First-principles data

A neutral Ge vacancy (site 4 of 5) in Sn6Ge5Si (P1) (24-atom cell) was studied in r2SCAN+rVV10, where its density of states within about 0.4 eV of the Fermi level equals 0.182 states/eV per atom.